crystal; symmetry; method; theoretical energy band gap [eV]
K3Ce3PuS8; R-3m; r2SCAN+rVV10; 0.00
CaPb2(BO3)2; C2/m; DFT-HSE06; 3.36
Sr2RhAg; Amm2; DFT-r2SCAN; 0.00
Rb2AgHCl6; P21/c; DFT-HSE06; 1.98
Pd9Bi2Sb; P4/mmm; DFT-r2SCAN; 0.00
BaGe2Br6; C2/m; DFT-HSE06; 2.68
Ta3SeBr7; P3m1; DFT-HSE06; 1.52
Ra2UZrO6; Fm-3m; DFT-HSE06; 2.33